First-principles data

[DFT (r2SCAN)] ordered WSe0.5Te1.5, vanadium substituting for tungsten (next to 2 Se and 4 Te) in a sheet, site fraction 1/12 (remark: doubtful): electron work function = 5.13 eV